OsICl6 [C2/m] was studied in HSE06, where its theoretical E_g (direct) equals 1.29 eV.
W3Dy2O12 [C2/c, #15] was studied in HSE06 (remark: 4f levels left out), where its theoretical E_g (direct) equals 5.33 eV, its theoretical band gap in the presence of spin-orbit coupling equals 5.20 eV and its theoretical min. direct gap (incl. SOC) equals 5.27 eV.